DFT results

1. ordered Hf$_{0.5}$Zr$_{0.5}$O$_{2}$ (Pc), $\mathrm{Rh_{Hf}}$ defect, spin-polarized, total moment 0 μB at charge state -3 and 1 μB at charge state -4, not the lowest-energy structure but a metastable one at charge state -3: HISS (remark: it has rearranged away from the named sites; a lower electronic state was found; one charge is never the lowest (negative U); the host also self-traps holes; such barriers missed their lab check, and real ones can be far lower) Marcus capture barrier (hole capture at charge -4) 2.39 eV
2. amorphous BN with sp² bonding, reaction B-N + H2S → B-SH + H-N of one molecule with one B-N bond, one typical bond, r = 1.46 Å, θ(B–N–B) = 121°/129° to it, nearest neighbors of attacked B: 3 N, of leaving N: 3 B: PBE0-D3(BJ) on r2SCAN+rVV10 geometries (remark: the same calculation in r2SCAN+rVV10 missed its lab check on reaction energies; the glass is a bond-switching model) reaction energy (from the free gas and the empty glass, negative if favourable) 0.26 eV
3. gaseous Ru(vtms)(CO)3, name: tricarbonyl(vinyltrimethylsilane)ruthenium: ωB97M-V without VV10//ωB97X-D3(BJ) dipole moment 2.25 D
4. clean α-Al$_{2}$O$_{3}$(0001) surface, surface Al atom (bonded to 3 O, and to P of the adsorbate; 0.2 Å above the adsorbate-free surface's top heavy atom) beside intact adsorbed PCl3, at a coverage of 0.73/nm²: r2SCAN on r2SCAN+rVV10 geometries (remark: at best metastable, as a reacted form is lower) Bader charge of Al (ground state) 2.44 e, Bader charge of Al (with the core hole, counting its charge) 2.82 e